| formula | symmetry | system | method | remark | result |
|---|---|---|---|---|---|
| tetragonal KNaSmNbO5 | P4/nmm, #129 | (1 0 0) slab, 8.5 Å thick layer | PBEsol | - | ionization energy 2.89 eV |
| GaSe2 | P-1 | sheet, 4 layers | TPSS | - | ionization energy 4.68 eV |
| Y2ScGe2 | P4/mbm | (100) surface, 3.6 Å film | PBEsol | - | surface energy 1.67 J/m2 |
| half-Heusler YbPtSb | - | - | OFR2 | - | density of states within about 0.4 eV of the Fermi level 0.658 states/eV per atom |
| monoclinic TaV2SnS8 | P2/m, #10 | substitutional Al impurity at the vanadium site (site 2 of 2), 1 in every 4 substituted | rVV10 | - | density of states within about 0.4 eV of the Fermi level 0.437 states/eV per atom; spin polarisation near the Fermi level 59.42 %; net spin moment of the cell 3.407 μB; largest spin moment on one atom 1.397 μB |
| monoclinic ordered Sn0.5Ge0.5Se0.5Te0.5 | Pm, #6 | - | HSE06 | - | calculated widest gap near the Fermi level 0.314 eV; calculated gap between filled and empty levels 0.314 eV |
| rhombohedral Mg2Pb3S4Se | R-3m, #166 | - | PBEsol | - | calculated smallest direct gap 0.885 eV |
| monoclinic W2O3I4 | C2/m, #12 | 2D sheet, 2-layer | r2SCAN | - | calculated band gap 0.00 eV |
| monoclinic ordered Ga2.5Al0.5N2As | Cm, #8 | substitutional P impurity at the N site (site 2 of 4), 1 in every 12 substituted | r2SCAN | - | substitution energy -0.32 eV |
| trigonal PdCuSn2 | P-3m1, #164 | - | r2SCAN | - | energy of formation -0.25 eV/atom |
| tetragonal Pt4PdNi5 | P4/mmm, #123 | (1 1 0) slab, 7.6 Å thick layer | r2SCAN | - | mean distance to the nearest neighbour 2.563 Å; distance between the film's outermost nuclei 5.814 Å; shortest distance between two atoms 2.532 Å |
| orthorhombic TiCoNi2Al2 | Cmmm, #65 | (0 1 0) slab, 6.2 Å thick layer | vdW-DF2 | doubtful: it includes the strain energy of another functional's geometry | surface energy 1.13 J/m2 |